First-principles data

Task: estimate the DFT-r2SCAN result for the (0001) surface of Cs2CeCl6 (P-3m1) (6.0 Å film).
Answer: γ_surf 0.08 J m⁻²

Task: estimate the DFT-HSE06 result for a (100)-oriented As1 La1 Ru2 Si1 surface (I4mm, tetragonal) (film thickness 10.5 Å) (remark: doubtful: it includes the strain energy of another functional's geometry).
Answer: γ_surf 1.93 J m⁻²

Q: What does DFT-PBEsol give for the (11-20) surface of HfTi3C2As2 (P3m1) (4.8 Å film)?
A: The γ_surf is 2.32 J m⁻².

Task: estimate the r2SCAN+D3(BJ)-ATM result for a (110)-oriented O1 Sr2 Te1 surface (Cmcm, orthorhombic) (film thickness 16.2 Å).
Answer: γ_surf 0.80 J m⁻²

Task: estimate the SevenNet-0 (machine-learned potential) result for a (001)-oriented ordered TiTa₀.₅Nb₀.₅O₄ surface (Immm, orthorhombic) (film thickness 10.1 Å).
Answer: γ_surf 0.63 J m⁻²

Task: estimate the DFT-HSE06 result for a (112̄0)-oriented Ag5 Al3 surface (R3m, rhombohedral) (film thickness 5.8 Å) (remark: doubtful: it includes the strain energy of another functional's geometry).
Answer: γ_surf 0.89 J m⁻²

Q: What does DFT-HSE06 give for a (101̄0)-oriented Au1 Hf3 Sb2 Zr3 surface (P6̄2m, hexagonal) (film thickness 6.7 Å) (remark: doubtful: it includes the strain energy of another functional's geometry)?
A: The γ_surf is 1.85 J m⁻².

Task: estimate the DFT-HSE06 result for the (100) surface of La4RuIr (Cmmm) (14.1 Å film) (remark: doubtful: it includes the strain energy of another functional's geometry).
Answer: γ_surf 0.69 J m⁻²

Q: What does DFT-PBEsol give for a (110)-oriented Cu1 Hf1 Ti1 surface (P4/mmm, tetragonal) (film thickness 8.6 Å)?
A: The γ_surf is 2.12 J m⁻².

Task: estimate the rev-vdW-DF2 result for a (112̄0)-oriented C2 Cs1 Pt1 Rb1 surface (P3m1, trigonal) (film thickness 5.5 Å) (remark: doubtful: it includes the strain energy of another functional's geometry).
Answer: γ_surf 0.27 J m⁻²

Q: What does SevenNet-0 (machine-learned potential) give for a (101̄1)-oriented Al1 Ba2 Pt2 surface (R3̄m, rhombohedral) (film thickness 15.0 Å) (remark: doubtful: the cells may differ in a second way, such as a distortion that only some of them made, so their differences needn't come from the stated change)?
A: The γ_surf is 0.59 J m⁻².

Q: What does DFT-PBEsol give for a (001)-oriented Ag6 Au5 Cu1 surface (Immm, orthorhombic) (film thickness 6.0 Å)?
A: The γ_surf is 1.15 J m⁻².

Q: What does DFT-PBEsol give for a (100)-oriented Nb2 S1 surface (P4/nmm, tetragonal) (film thickness 8.3 Å)?
A: The γ_surf is 2.11 J m⁻².

Q: What does MS-PBEl give for a (001)-oriented B4 Co4 La1 surface (P4₂/n, tetragonal) (film thickness 7.5 Å) (remark: doubtful: it includes the strain energy of another functional's geometry)?
A: The γ_surf is 2.45 J m⁻².

Task: estimate the DFT-PBEsol result for the (11-20) surface of Mg2Ti4CN (P-3m1) (7.6 Å film).
Answer: γ_surf 2.13 J m⁻²

Task: estimate the HISS result for a (112̄0)-oriented F6 Re1 Zn1 surface (R3̄, rhombohedral) (film thickness 5.2 Å) (remark: doubtful: it includes the strain energy of another functional's geometry).
Answer: γ_surf 0.80 J m⁻²

Q: What does r2SCAN+SOC give for the (11-20) surface of La2SbSe (R-3m) (4.4 Å film) (remark: doubtful: it includes the strain energy of another functional's geometry)?
A: The γ_surf is 0.88 J m⁻².

Q: What does MACE-MPA-0+D3(BJ) (machine-learned potential) give for the (110) surface of Sr3Al2Ge4 (C2/m) (11.8 Å film)?
A: The γ_surf is 0.90 J m⁻².

Task: estimate the DFT-PBEsol result for a (110)-oriented ordered Hf₀.₅Zr₁.₅Pd surface (P4mm, tetragonal) (film thickness 9.3 Å).
Answer: γ_surf 1.94 J m⁻²

Q: What does DFT-r2SCAN give for the (110) surface of HfNbN2 (Pbcm) (8.0 Å film)?
A: The γ_surf is 2.52 J m⁻².

Task: estimate the vdW-DF3-opt1 result for a (100)-oriented Sn1 V7 surface (I4/mmm, tetragonal) (film thickness 10.6 Å) (remark: doubtful: it includes the strain energy of another functional's geometry).
Answer: γ_surf 2.42 J m⁻²

Q: What does DFT-r2SCAN give for a (112̄0)-oriented surface of MgO (magnesium oxide) (P6₃mc, hexagonal) (film thickness 4.9 Å)?
A: The γ_surf is 1.53 J m⁻².
When MgO (Fm-3m) is measured, the mean surface energy is 1.04 J/m² (powder, smoke particles, heat of solution).

Task: estimate the DFT-r2SCAN result for a (100)-oriented Ca1 Co2 P2 surface (P4/nmm, tetragonal) (film thickness 11.5 Å).
Answer: γ_surf 1.16 J m⁻²

Q: What does DFT-HSE06 give for the (100) surface of InGaAl3P5 (Imm2) (5.9 Å film)?
A: The γ_surf is 0.96 J m⁻².

Q: What does HISS give for the (100) surface of Sr4CaS5 (I4/mmm) (6.3 Å film) (remark: doubtful: it includes the strain energy of another functional's geometry)?
A: The γ_surf is 0.98 J m⁻².

Task: estimate the PET-OMat-S (machine-learned potential) result for a (101)-oriented Te4 Zr5 surface (I4/m, tetragonal) (film thickness 14.3 Å).
Answer: γ_surf 1.10 J m⁻²

Q: What does SevenNet-0 (machine-learned potential) give for a (311)-oriented L12-ordered Au₃Cu surface (film thickness 3.6 Å)?
A: The γ_surf is 0.87 J m⁻².

Task: estimate the PBEsol+U result for a (100)-oriented Cu1 O3 Y1 surface (Pnma, orthorhombic) (film thickness 9.3 Å) (remark: doubtful: it includes the strain energy of another functional's geometry).
Answer: γ_surf 1.23 J m⁻²

Task: estimate the DFT-PBEsol result for the (110) surface of NiCuAl2 (Fm-3m) (4.1 Å film).
Answer: γ_surf 1.50 J m⁻²

Q: What does DFT (LDA) give for a (112̄0)-oriented Cd2 Mg1 S1 Te2 surface (P3m1, trigonal) (film thickness 8.8 Å) (remark: doubtful: it includes the strain energy of another functional's geometry)?
A: The γ_surf is 0.38 J m⁻².

Q: What does BLYP give for a (101)-oriented Cr1 Ti2 surface (I4/mmm, tetragonal) (film thickness 14.5 Å) (remark: doubtful: it includes the strain energy of another functional's geometry)?
A: The γ_surf is 1.73 J m⁻².

Task: estimate the r2SCAN+rVV10 result for a (110)-oriented Ag1 F6 Ni1 Rb2 surface (Fm3̄m, cubic) (film thickness 11.9 Å) (remark: doubtful: it includes the strain energy of another functional's geometry).
Answer: γ_surf 0.66 J m⁻²